Simulation summary

DFT-HSE06 gives MgCuPdZn (F-43m) an electronic density of states near the Fermi level (within about 0.2 eV) of 0.268 states/eV per atom and an average band velocity magnitude at EF of 12.75 10⁵ m/s.

rSCAN gives ordered PtS₀.₅Se₁.₅ (Cm, No. 8) an electronic density of states near the Fermi level (within about 0.2 eV) of 0.064 states/eV per atom.

HISS+SOC predicts that Al₆CuRh (P4/mmm, No. 123) has an electronic density of states near the Fermi level (within about 0.2 eV) of 0.319 states/eV per atom.

MS2 predicts that IrTi (Cmmm, No. 65) ((001)-plane biaxial strain: +1.5%, cell clamped out of plane) has an electronic density of states near the Fermi level (within about 0.2 eV) of 0.655 states/eV per atom and an average band velocity magnitude at EF of 3.491 10⁵ m/s.

optB88-vdW predicts that Ba2SrNa (Cmm2) (on the lattice of Ba2SrCa) has an electronic density of states near the Fermi level (within about 0.2 eV) of 1.101 states/eV per atom.

AM05 predicts that Mg2Zn3Al (R-3m) has an electronic density of states near the Fermi level (within about 0.2 eV) of 0.320 states/eV per atom.

r²SCAN+SOC gives PtIr₅ (Cmmm, No. 65) ((001)-plane biaxial strain: +2%, cell clamped out of plane) an electronic density of states near the Fermi level (within about 0.2 eV) of 1.030 states/eV per atom.

DFT-r2SCAN predicts that Cu₄IrTa (F-43m, No. 216) has an electronic density of states near the Fermi level (within about 0.2 eV) of 0.208 states/eV per atom.